First-principles data

crystal, symmetry, case, functional, remark, spring constant along the line from iron to the 5th closest nitrogen atom [eV/Å²], spring constant along the line from iron to the 6th closest nitrogen atom [eV/Å²]
BN, "F-43m, No. 216", "Fe_i, charge state +1, 1 unpaired electron", r2SCAN, "rough, as an atom is too loosely held to be harmonic", 12.1, 10.8